The C interstitial in alpha-aluminium oxide in R-3c (net spin 1 μB at charge -1 and 0 μB at charge -2) was studied in DFT (r2SCAN) (remark: this method missed its lab check), where its trap level E_t − E_v (2-/-) equals 4.70 eV and its trap depth E_c − E_t (2-/-) equals 2.45 eV.
Within RPBE, a Si dangling bond back-bonded to three C atoms near the SiO2/4H-SiC(1-100) interface (0.2 Å into the 4H-SiC from interface 1, total charge 0, reaction: Si• + H2 → Si-H + H) (remark: one path at one site in one model; a doubtful saddle; no saddle lies above both ends; the same calculation in HSE06 missed its lab check) is found to have an E_TS − E_IS of 1.17 eV.
Within r²SCAN+rVV10, monoclinic ZrO2, space group P21/c, doped with lanthanum (6.25% of cation sites) and containing 1.56% compensating oxygen vacancies (clamped to the polar phase's (111) plane at +1% biaxial strain, in its own lowest orientation, one quasi-random Zr30La2O63 cell) is found to have a cell volume per cation of 34.15 Å³ and a σ_∥ (mean in-plane stress, tensile positive) of -4.1 GPa.
the reaction MoF* → Mo* + F* on Si-terminated tetragonal MoSi2(112) precovered with 12.1 F per nm² (1.24 nm² cell) was studied in optB88-vdW//rev-vdW-DF2 (remark: the same calculation in rev-vdW-DF2 missed its lab check on clean surfaces' barriers; the surface itself rearranges; the barrier may be too high, as the path starts above the reactants' lowest state; the layer rearranges into a higher form than its reference, and a lower one may exist; may include a further rebuilding of the surface), where its activation energy from the adsorbed reactant equals 2.57 eV.
the gas-phase dissociative ionization e⁻ + Mo(EtCp)(CO) → Mo(EtCp) + CO⁺ + 2 e⁻ was studied in B2GP-PLYP-D3(BJ)//ωB97X-D3(BJ) (remark: not checked against measurements; spin-contaminated), where its 0 K thermochemical threshold energy equals 16.66 eV.
Sc5Si3 in P63/mcm (r2SCAN structure) was studied in HSE06 + Boltzmann transport with a constant mean free path (remark: the same calculation in r2SCAN missed its lab check), where its low-field ordinary Hall constant at 295 K for a field applied along the a direction (positive if hole-like) equals -3.78 ×10⁻¹⁰ m³/C, its normal Hall coefficient at 295 K in a weak magnetic field parallel to c (negative for n-type conduction) equals -12.1 ×10⁻¹⁰ m³/C and its orientation-averaged normal Hall coefficient at 295 K (low field, negative for n-type conduction) equals -6.56 ×10⁻¹⁰ m³/C.
one Xe atom on free-standing pristine graphene was studied in HSE06-D3(BJ) on r²SCAN+rVV10 geometries (remark: r2SCAN+rVV10 missed its lab check on the few such cases measured; bonds of the sheet break open; partly strain, at r2SCAN+rVV10's lattice constant), where its permeation transition-state energy relative to the gas phase equals 20.86 eV and its E_a for membrane permeation (from the physisorbed state) equals 21.06 eV.
a pair of neutral S and As atoms in vacuum (lowest electronic state found, relative to the separate atoms) was studied in scalar-relativistic Hartree-Fock (remark: not checked against measurements), where its pair potential V(r) at r = 1.8 Å equals -0.434 eV and its pair potential V(r) at r = 2 Å equals -1.329 eV.
Within hybrid DFT (HSE06), Cl_ad on free-standing ML GaSe (remark: such values missed their lab check) is found to have a trap level E_t − E_v (0/+) of 1.35 eV, a donor ionization energy (0/+) of 1.50 eV, a (+1/0) charge transition level relative to the vacuum level of -4.96 eV, an acceptor ionization energy (-/0) of 1.62 eV, a trap depth E_c − E_t (-/0) of 1.22 eV and a (0/-1) charge transition level relative to the vacuum level of -4.69 eV.
the reaction SiN* → N* + Si* on Si-terminated MnP-type RhSi(011) (axes b < a < c) was studied in r²SCAN+rVV10//rev-vdW-DF2 (remark: the same calculation in rev-vdW-DF2 missed its lab check), where its activation energy from the adsorbed reactant equals 1.48 eV.
Within a collision-limit estimate on ωB97M-V//PBE0-D3(BJ), the gas-phase reaction MnCp(CO)2(PEt3) → MnCp(CO)(PEt3) + CO (remark: not checked against measurements; the functionals disagree widely) is found to have a log10 of an upper bound on the high-pressure rate constant in s⁻¹ at 200 °C of 0.8, a log10 of an upper bound on the high-pressure rate constant in s⁻¹ at 300 °C of 4.1 and a log10 of an upper bound on the high-pressure rate constant in s⁻¹ at 400 °C of 6.4.
An O atom (bonded to 2 In and 2 Ga at 1.98 to 2.22 Å) in amorphous In-Ga oxide (In:Ga = 1:2) (defect-free, quenched sample 2) was studied in DFT (r2SCAN) (remark: such values missed their lab check; a learned potential made the glass), where its ¹⁷O quadrupolar coupling constant C_Q equals -1.92 MHz and its quadrupolar asymmetry equals 0.49.